{"compound": "Tl₃Na₂Br₅", "space_group": "C2/m", "method": "WC", "remark": "doubtful: it includes the strain energy of another functional's geometry", "heat of formation [eV per atom]": -1.17}
{"compound": "Sn₃AgAu₄", "space_group": "Pmm2", "method": "TM", "remark": "doubtful: it includes the strain energy of another functional's geometry", "heat of formation [eV per atom]": -0.06}
{"compound": "NiTa", "space_group": "P4/nmm", "method": "DFT-LDA", "heat of formation [eV per atom]": -0.25}
{"compound": "ZrRu2Si2", "space_group": "I4/mmm", "method": "DFT-LDA", "remark": "doubtful: it includes the strain energy of another functional's geometry", "heat of formation [eV per atom]": -0.77}
{"compound": "Pt₄Ru₂Sc₃Zr₃", "space_group": "I4/mmm", "method": "AM05", "heat of formation [eV per atom]": -0.91}
{"compound": "Sn₂HgNiY", "space_group": "I4̄m2", "method": "SCAN", "heat of formation [eV per atom]": -0.24}
{"compound": "BaSrMg4As4", "space_group": "C2/m", "method": "DFT-LDA", "heat of formation [eV per atom]": -0.99}
{"compound": "Be2TeO", "space_group": "Cmmm", "method": "DFT (PBEsol)", "heat of formation [eV per atom]": -1.16}
{"compound": "SnZnSeO₆", "space_group": "P312", "method": "DFT (r2SCAN)", "heat of formation [eV per atom]": -1.13}
{"compound": "HfZrPt2Se4Te4", "space_group": "C2/m", "method": "vdW-DF2", "heat of formation [eV per atom]": -0.57}
{"compound": "Sr₄SeTeS₂", "space_group": "Cmmm", "method": "PET-OMat-S (machine-learned potential)", "heat of formation [eV per atom]": -1.98}
{"compound": "Al₂CuAgTe₄", "space_group": "I4̄2m", "method": "DFT (r2SCAN)", "heat of formation [eV per atom]": -0.41}
{"compound": "In₆PSb₅", "space_group": "Pmm2", "method": "hybrid DFT (HSE06)", "remark": "doubtful: it includes the strain energy of another functional's geometry", "heat of formation [eV per atom]": -0.22}
{"compound": "Pb₅CdSe₆", "space_group": "C2/m", "method": "DFT (PBEsol)", "heat of formation [eV per atom]": -0.52}
{"compound": "Ni₆Rh₃ScY₂", "space_group": "C2/m", "method": "GAM", "heat of formation [eV per atom]": -0.28}
{"compound": "SnAg₂MgTe₄", "space_group": "I4̄2m", "method": "DFT (PBEsol)", "heat of formation [eV per atom]": -0.26}
{"compound": "AlHg₂LiSe₄", "space_group": "I4̄", "method": "DFT-LDA", "heat of formation [eV per atom]": -0.64}
{"compound": "TaPd2", "space_group": "I4/mmm", "method": "DFT (r2SCAN)", "heat of formation [eV per atom]": -0.45}
{"compound": "Ir₂B", "space_group": "P6₃/mmc", "method": "optPBE-vdW", "heat of formation [eV per atom]": -0.12}
{"compound": "Fe₄Eu₃LaC₄", "space_group": "I4mm", "method": "DFT (r2SCAN)", "heat of formation [eV per atom]": -0.07}
{"compound": "Nb₂TaTi", "space_group": "Fm3̄m", "method": "DFT (PBEsol)", "heat of formation [eV per atom]": 0.03}
{"compound": "PtNdMgGe₂", "space_group": "I4̄m2", "method": "DFT (r2SCAN)", "heat of formation [eV per atom]": -0.86}
{"compound": "Zn₄ScLa", "space_group": "P6/mmm", "method": "DFT-LDA", "heat of formation [eV per atom]": -0.37}
{"compound": "Pt7Pd", "space_group": "Fm-3m", "method": "PET-OMat-S (machine-learned potential)", "heat of formation [eV per atom]": -0.02}